{"compound": "Sc2Zr3Fe2", "space_group": "C2/m", "method": "r2SCAN", "mean spins within spheres (Fe) [μB]": 1.56}
{"compound": "Mn2NiAl3", "space_group": "P4/mmm", "method": "r2SCAN", "shear modulus [GPa]": 78.1, "Young's modulus [GPa]": 187, "Poisson ratio": 0.20, "density [g/cm³]": 5.28, "hydrostatic bulk modulus [GPa]": 103, "universal anisotropy index": 1.6}
{"compound": "GeInIr", "space_group": "Pnma", "method": "r2SCAN", "electrons per atom (filled shells, Ge 4s)": 1.4, "band centre from the Fermi level (filled shells, Ge 4s) [eV]": -9.35, "electrons per atom (filled shells, Ge 4p)": 2.6, "band centre from the Fermi level (filled shells, Ge 4p) [eV]": -4.64}
{"compound": "AsCdO5Tl", "space_group": "C2/c", "method": "r2SCAN", "distance to the next valence band [eV]": 0.27}
{"compound": "Au15In2Y2", "space_group": "R-3m", "method": "r2SCAN", "electrons per atom (filled shells, Y 4d)": 1.9, "band centre from the Fermi level (filled shells, Y 4d) [eV]": -3.09, "electrons per atom (filled shells, Au 5d)": 9.7, "band centre from the Fermi level (filled shells, Au 5d) [eV]": -4.56, "electrons per atom (filled shells, In 5s)": 1.4, "band centre from the Fermi level (filled shells, In 5s) [eV]": -5.44}
{"compound": "CdCl6TlY", "space_group": "P-31c", "method": "r2SCAN+rVV10 shifted to the HSE06 gap", "onset of direct absorption at 1 per μm [eV]": 5.03, "calculated onset above band gap [eV]": 0.37, "onset of direct absorption at 10 per μm [eV]": 5.64, "direct absorption at 589 nm [per μm]": 0.00, "efficiency of an ideal solar cell 0.5 μm thick by direct absorption [%]": 0.0}
{"compound": "Ca6IrAg5", "space_group": "Cmmm", "method": "r2SCAN", "nearest neighbours (Ca–Ir) [Å]": 2.99, "nearest neighbours (Ca–Ag) [Å]": 3.07}
{"compound": "Zn3V2TeO10", "space_group": "P21/c", "method": "r2SCAN", "mean Bader basin volume (Zn) [Å³]": 9.9, "mean Bader basin volume (V) [Å³]": 7.5, "mean Bader basin volume (Te) [Å³]": 17.4, "mean Bader basin volume (O) [Å³]": 15.1}
{"compound": "AuCuF5", "space_group": "C2/c", "method": "r2SCAN+rVV10", "hole mass (at 7° from [101]) [m_e]": 5.8, "hole mass (along b) [m_e]": 8.9, "hole mass (at 5° from [10−1]) [m_e]": 38}
{"compound": "Ag6Zn6Ga", "space_group": "P6/mmm", "method": "r2SCAN", "quadrupole coupling size (Ga) [MHz]": 29.0, "highest NQR line (Ga) [MHz]": 14.5}
{"compound": "As5SbY7", "space_group": "Cmcm", "method": "r2SCAN+rVV10", "calculated band gap with spin-orbit coupling [eV]": 0.00}
{"compound": "Ba3RhAu", "space_group": "P21/m", "method": "r2SCAN", "reflectance (450 nm) [%]": 42, "reflectance (550 nm) [%]": 45, "reflectance (633 nm) [%]": 43, "reflectance (650 nm) [%]": 43}
{"compound": "monazite neodymium phosphate", "method": "r2SCAN", "elastic constant (C11) [GPa]": 271, "elastic constant (C12) [GPa]": 73.2, "elastic constant (C13) [GPa]": 76.7, "elastic constant (C22) [GPa]": 235, "elastic constant (C23) [GPa]": 76.3, "elastic constant (C33) [GPa]": 202}
{"compound": "Ga2InSc5", "space_group": "I4/mcm", "method": "r2SCAN", "electrons per atom (filled shells, Sc 3d)": 1.7, "band centre from the Fermi level (filled shells, Sc 3d) [eV]": -1.33, "electrons per atom (filled shells, In 5s)": 1.3, "band centre from the Fermi level (filled shells, In 5s) [eV]": -5.88, "electrons per atom (filled shells, In 5p)": 3.0, "band centre from the Fermi level (filled shells, In 5p) [eV]": -1.70}
{"compound": "Sc2CoPt", "space_group": "Fm-3m", "method": "r2SCAN", "nearest neighbours (Sc–Co) [Å]": 2.80, "nearest neighbours (Sc–Pt) [Å]": 2.80}
{"compound": "FePd9Ti2", "space_group": "P4/mmm", "method": "r2SCAN", "mean Bader basin volume (Ti) [Å³]": 9.5, "mean Bader basin volume (Fe) [Å³]": 11.1, "mean Bader basin volume (Pd) [Å³]": 16.2}
{"compound": "Pd7ZnP2Te2", "space_group": "I4/mmm", "method": "r2SCAN", "elastic constant (C11) [GPa]": 173, "elastic constant (C12) [GPa]": 107, "elastic constant (C13) [GPa]": 85.7, "elastic constant (C33) [GPa]": 186, "elastic constant (C44) [GPa]": 29.2, "elastic constant (C66) [GPa]": 76.6}
{"compound": "Br9Mo2Rb3", "space_group": "P6_3/mmc", "method": "r2SCAN+U+rVV10", "electrons per atom (filled shells, Rb 4p)": 6.0, "band centre from the valence band top (filled shells, Rb 4p) [eV]": -9.67, "electrons per atom (filled shells, Mo 4d)": 4.7, "band centre from the valence band top (filled shells, Mo 4d) [eV]": -2.59, "electrons per atom (filled shells, Br 4p)": 5.5, "band centre from the valence band top (filled shells, Br 4p) [eV]": -1.87}
{"compound": "Br2CN2Sr2", "space_group": "C2/m", "method": "r2SCAN", "r2SCAN gap without the coupling [eV]": 4.56}
{"compound": "O4SbTm", "space_group": "P2_1/c", "method": "HSE06", "remark": "4f levels left out", "calculated band gap [eV]": 4.32}
{"compound": "CaInPuCl6", "space_group": "P-31c", "method": "r2SCAN+rVV10", "sizes of spin moments (with spin-orbit coupling, Pu) [μB]": 4.55, "net spin moment (with spin-orbit coupling) [μB per formula unit]": 4.86}
{"compound": "Br2Cs5S4Sb", "space_group": "Amm2", "method": "r2SCAN+rVV10", "electrons per atom (filled shells, Cs 5p)": 6.0, "band centre from the valence band top (filled shells, Cs 5p) [eV]": -7.45, "electrons per atom (filled shells, Sb 5s)": 1.3, "band centre from the valence band top (filled shells, Sb 5s) [eV]": -10.03, "electrons per atom (filled shells, Sb 5p)": 2.5, "electrons per atom (filled shells, S 3p)": 5.0}
{"compound": "Sr6N2Te3", "space_group": "R-3c", "method": "r2SCAN+rVV10", "bulk over shear modulus": 1.50, "longitudinal sound speed [km/s]": 4.10, "transverse sound speed [km/s]": 2.43, "mean sound speed [km/s]": 2.70, "Debye temperature [K]": 261, "minimum lattice thermal conductivity [W/(m K)]": 0.53}
{"compound": "F7PbU", "space_group": "P-1", "method": "r2SCAN+rVV10", "formation energy [eV/atom]": -3.43}